DFT results

Zn4Pd5La2 (Fmmm) was studied in r²SCAN, where its plasma frequency equals 3.18 eV, its rms Fermi velocity equals 4.10 ×10⁵ m/s, its resistivity times mean free path equals 21.8 ×10⁻¹⁶ Ω m², its lowest plasma frequency equals 2.55 eV, its highest plasma frequency equals 3.87 eV and its resistivity times mean free path along best axis equals 15.6 ×10⁻¹⁶ Ω m².